First-principles data

| Formula | System | Theory | Remark | Initial-state In 1s core-level binding energy shift relative to the In average in the defect-free film [eV] | Initial-state In 1s core-level shift (CLS) from the same atom's binding energy in the pristine structure [eV] |
|---|---|---|---|---|---|
| amorphous 1:3:6 indium-gallium-zinc oxide | In atom (bonded to 5 O; 3.64 Å from the defect) at an O vacancy holding one H (charge +1; as H on metal; the missing O was bonded to 1 Ga and 3 Zn; nearest metals Zn at 1.8 Å, Zn at 1.8 Å, Zn at 2.7 Å, Zn at 2.9 Å and Ga at 2.9 Å) | r²SCAN | not checked against measurements; a learned potential made the glass; includes a lasting rearrangement of the glass; without the cell's charged background, about 0.2 eV higher per unit of positive charge; with the core hole its sign may differ | 0.24 | -0.14 |
| amorphous In-Ga-O with In:Ga = 1:1 | In atom (bonded to 6 O; 3.68 Å from the defect) at an O vacancy holding one H (charge +1; as H on metal; the missing O was bonded to 1 In and 2 Ga; nearest metals Ga at 1.6 Å, In at 2.1 Å, Ga at 2.1 Å, In at 3.5 Å and Ga at 3.7 Å) | r²SCAN | not checked against measurements; a learned potential made the glass; without the cell's charged background, about 0.2 eV higher per unit of positive charge; with the core hole its sign may differ | 0.26 | 0.14 |
| amorphous 3:2:1 indium-gallium-zinc oxide | In atom (bonded to 5 O; to 6 O without the defect; 2.88 Å from the defect) at an O vacancy holding two H (charge 0; as two H on metals; the missing O was bonded to 2 In and 2 Ga; nearest metals Ga at 1.6 Å, Ga at 1.9 Å, In at 2.9 Å, In at 3.4 Å and In at 3.5 Å) | r²SCAN | not checked against measurements; a learned potential made the glass; includes a lasting rearrangement of the glass; with the core hole its sign may differ | 0.47 | 0.41 |
| amorphous InGaZnO4 of low density (5.24 g/cm³) | In atom (bonded to 5 O; 3.74 Å from the defect) at an O vacancy with one H 2.3 Å away (charge +1; as H on metal; the missing O was bonded to 1 In, 1 Ga and 1 Zn; the metals nearest to the vacant site are In at 2.1 Å, Zn at 2.4 Å, Ga at 3.3 Å, In at 3.5 Å and Zn at 3.7 Å) | r²SCAN | not checked against measurements; a learned potential made the glass; includes a lasting rearrangement of the glass; without the cell's charged background, about 0.2 eV higher per unit of positive charge; with the core hole its sign may differ | -0.51 | -0.23 |
| amorphous 3:1:1 indium-gallium-zinc oxide | In atom (bonded to 5 O; 2.91 Å from the defect) at interstitial H (charge +1; as a hydroxyl; nearest metals In at 2.6 Å, Ga at 2.7 Å, In at 2.7 Å, In at 2.9 Å and In at 3.0 Å) | r²SCAN | not checked against measurements; a learned potential made the glass; without the cell's charged background, about 0.2 eV higher per unit of positive charge; with the core hole its sign may differ | 0.27 | 0.38 |
| amorphous In-Ga-Zn oxide (In:Ga:Zn = 2:1:2) | In atom (bonded to 5 O and 1 H; to 5 O without the defect; 1.78 Å from the defect) at an O vacancy holding one H (charge +1; as H on metal; the missing O was bonded to 3 In and 1 Zn; nearest metals In at 1.8 Å, Zn at 2.0 Å, In at 2.2 Å, Ga at 3.5 Å and Zn at 3.7 Å) | r²SCAN | not checked against measurements; a learned potential made the glass; includes a lasting rearrangement of the glass; without the cell's charged background, about 0.2 eV higher per unit of positive charge; with the core hole its sign may differ | 0.35 | 0.13 |
| amorphous 2:1:3 indium-gallium-zinc oxide | In atom (bonded to 5 O; to 6 O without the defect; 3.57 Å from the defect) at an O vacancy holding one H (charge -1; as H on metal; the missing O was bonded to 2 In and 1 Ga; nearest metals In at 1.9 Å, Ga at 1.9 Å, In at 2.4 Å, Zn at 2.6 Å and Zn at 3.3 Å) | r²SCAN | not checked against measurements; a learned potential made the glass; it may ionize in a larger cell; metals trap two of the electrons, and in HSE06 such forms are almost never as stable as charge +1; without the cell's charged background, about 0.2 eV higher per unit of positive charge; with the core hole its sign may differ | 0.02 | 0.07 |
| amorphous 1:3:2 indium-gallium-zinc oxide | In atom (bonded to 5 O; 3.36 Å from the defect) at interstitial H (charge +1; as a hydroxyl; nearest metals Ga at 2.4 Å, Ga at 2.5 Å, Ga at 2.5 Å, Zn at 2.6 Å and In at 3.1 Å) | r²SCAN | not checked against measurements; a learned potential made the glass; without the cell's charged background, about 0.2 eV higher per unit of positive charge; with the core hole its sign may differ | 0.28 | 0.17 |
| amorphous In-Ga-Zn oxide (In:Ga:Zn = 1:1:2) | In atom (bonded to 5 O and 1 H; to 5 O without the defect; 1.87 Å from the defect) at interstitial H (charge -1; as H on metal; nearest metals Ga at 1.7 Å, In at 1.9 Å, Zn at 2.8 Å, Zn at 2.9 Å and Zn at 3.2 Å) | r²SCAN | not checked against measurements; a learned potential made the glass; usually not the lowest form at this charge; without the cell's charged background, about 0.2 eV higher per unit of positive charge; with the core hole its sign may differ | -0.52 | -0.44 |
| amorphous In-Zn-O with In:Zn = 1:2 | In atom (with a share of the trapped electrons; neighbours O at 2.11, 2.21 and 2.22 Å; nearest metal Zn at 2.61 Å; 2.76 Å from the defect) at interstitial H (charge -1; as a hydroxyl; nearest metals In at 2.5 Å, In at 2.6 Å, In at 2.8 Å, In at 2.9 Å and In at 3.3 Å) | r²SCAN | not checked against measurements; a learned potential made the glass; metals trap two of the electrons, and in HSE06 such forms are almost never as stable as charge +1; includes a lasting rearrangement of the glass; without the cell's charged background, about 0.2 eV higher per unit of positive charge; with the core hole its sign may differ | 0.47 | 0.34 |
| amorphous In-Ga-O with In:Ga = 1:2 | In atom (bonded to 6 O; 3.57 Å from the defect) at interstitial H (charge -1; as H on metal; nearest metals Ga at 1.6 Å, In at 1.9 Å, Ga at 2.9 Å, Ga at 3.3 Å and In at 3.6 Å) | r²SCAN | not checked against measurements; a learned potential made the glass; usually not the lowest form at this charge; without the cell's charged background, about 0.2 eV higher per unit of positive charge; with the core hole its sign may differ | -0.48 | -0.09 |
| amorphous In-Zn-O with In:Zn = 1:1 | In atom (bonded to 4 O; 3.77 Å from the defect) at an O vacancy holding one H (charge -1; as H on metal; the missing O was bonded to 3 In; nearest metals In at 2.1 Å, In at 2.2 Å, In at 2.3 Å, Zn at 3.1 Å and Zn at 3.2 Å) | r²SCAN | not checked against measurements; a learned potential made the glass; it may ionize in a larger cell; metals trap two of the electrons, and in HSE06 such forms are almost never as stable as charge +1; without the cell's charged background, about 0.2 eV higher per unit of positive charge; with the core hole its sign may differ | 0.39 | -0.09 |